Crystal; System; Theory; Remark; Energy of the heaped or upright form less the flat-lying form [eV]
6-atom Cu cluster on the TiN(111) surface terminated with a monolayer of F substituting for the next N layer; unreacted with the surface; GGA-PBEsol; "the same calculation in r2SCAN+rVV10 missed its lab check; an idealized termination"; -0.19